Simulation summary

With r2SCAN+U, we obtain for NaCoH2BP2O9 (P21/c) a ∂E<sub>g</sub>/∂p of -18.3 meV/GPa, a theoretical ∂E<sub>g</sub>/∂(ln V) of 1.13 eV, a theoretical direct band gap deformation potential ∂E<sub>g</sub>,dir/∂ln V of 1.16 eV, a logarithmic derivative of the magnetic moment with respect to volume of -0.01 and a hydrostatic bulk modulus of 61.6 GPa. With r2SCAN, we obtain for CuGaS<sub>2</sub>O<sub>8</sub> (C2/m, monoclinic) a ∂E<sub>g</sub>/∂p of -219 meV/GPa, a theoretical ∂E<sub>g</sub>/∂(ln V) of 4.92 eV, a theoretical direct band gap deformation potential ∂E<sub>g</sub>,dir/∂ln V of 4.41 eV and a hydrostatic bulk modulus of 22.4 GPa.